First-principles data

formula & case & functional & remark & Mo 3d5/2 XPS peak position on a Fermi-referenced binding-energy scale calibrated with one measured line [eV] & Mo 3d5/2 chemical shift referenced to the substrate's own Mo 3d5/2 line [eV] \\
\hline
clean Mo(110) & surface Mo atom (bonded to 10 Mo, and to N of the adsorbate; 0.1 Å above the adsorbate-free surface's top heavy atom; one of 2 alike) beside intact adsorbed SiMe2(NMe2)2, surface coverage 0.89 nm⁻² & PBEsol ΔSCF on r2SCAN+rVV10 geometries & its lab check passed, but had no case like this; at best metastable, as a reacted form is lower & 227.78 & -0.11 \\